Computed values

AlCl4 adsorbed on θ-CuAl2(101) (Al/Cu-terminated) was studied in rev-vdW-DF2 (remark: some starts fell apart, so it may be short-lived), where its nearest surface Al distance from adsorbate Cl equals 2.42 Å and its largest Al-Cl bond length inside the adsorbate equals 2.27 Å.

Cl atom adsorbed on the Al-terminated Ni2Al3(10-11) surface was studied in rev-vdW-DF2, where its nearest surface Al distance from adsorbate Cl equals 2.42 Å.

TiCpCl3 adsorbed on Al-terminated Al3Ti(110) precovered with 17.1 Al per nm² (1.4 nm² cell) was studied in rev-vdW-DF2, where its nearest surface Al distance from adsorbate Cl equals 2.47 Å, its largest Ti-C bond length inside the adsorbate equals 2.38 Å, its longest C-C bond length in the adsorbate equals 1.42 Å and its largest Ti-Cl bond length inside the adsorbate equals 2.37 Å.